Calculated properties

formula  space group  case  functional  remark  isotropic ¹⁷⁷Hf hyperfine coupling a [MHz]  axial ¹⁷⁷Hf hyperfine coupling b (A∥ = a + 2b) [MHz]
monoclinic HfO2  P21/c  C on O's site next to Sn on Hf's site, charge -1, spin 1/2, on the O site with 4 Hf at a mean 2.20 Å, about C1 symmetry, nucleus: Hf with 6 O at 2.06 to 2.27 Å and 1 C at 2.28 Å, 2.28 Å from the atom with the most spin  DFT-HSE06  this charge is never the stable one; the isotropic part lacks core polarization  -13.2  -0.61